Calculated properties

When tetrakis(dimethylamido)hafnium adsorbed on a full inhibitor layer of 3-hexyne (bound by hexyne → C6H9* + H*; 2.6 per nm²) on bare TiSi2 (C54) (001) (supercell area of 1.57 nm²) is calculated with optB88-vdW//r2SCAN+rVV10 (remark: not checked against measurements; the slab has a lower form), the energy change on adsorption of the intact molecule (negative if bound) is -0.83 eV. When Si3H8 adsorbed on dried non-crystalline SiO2 featuring exposed, strained Si sites and free OH groups at an areal density of 1.4 nm⁻² (supercell area of 1.45 nm²) is calculated with HSE06-D3(BJ)//r2SCAN+rVV10 (remark: not checked against measurements; one patch of a glass that a learned potential made; the slab has a lower form), the energy change on adsorption of the intact molecule (negative if bound) is -0.75 eV. We ran rev-vdW-DF2//r2SCAN+rVV10 on tricarbonyl(trimethylenemethane)ruthenium adsorbed on a full inhibitor layer of hexanethiol (bound by HexSH → C6H13S* + ½ H2; 5.6 per nm²) on TiN(100) (clean surface) (supercell area of 1.78 nm²) (remark: not checked against measurements; its electronic state is in doubt) and found that its energy change on adsorption of the intact molecule (negative if bound) is -0.24 eV. When H2 adsorbed on a full inhibitor layer of bis(dimethylamino)dimethylsilane (bound by SiMe2(NMe2)2 + H* → SiC4H12N* + C2H7N; 2.3 per nm²) on hydroxylated m-ZrO2(-111), bridging OH coverage 4.5 nm⁻² (supercell area of 1.33 nm²) is calculated with HSE06-D3(BJ)//r2SCAN+rVV10 (remark: r2SCAN+rVV10 missed its lab check on layers' densities and losses), the energy change on adsorption of the intact molecule (negative if bound) is -0.14 eV.